Formula, Space group, Case, Theory, Specific surface energy [J/m^2]
orthorhombic CoFe2Sn, #63, (100) facet, r2SCAN meta-GGA, 1.35
tetragonal Al4Au3CoOs2, #129, "(001) facet, NSP calculation", r2SCAN meta-GGA, 1.11